PBEsol predicts that LaInGe (lanthanum indium germanide) (space group P63/mmc, no. 194) has a V/N of 25.3 Å3/atom.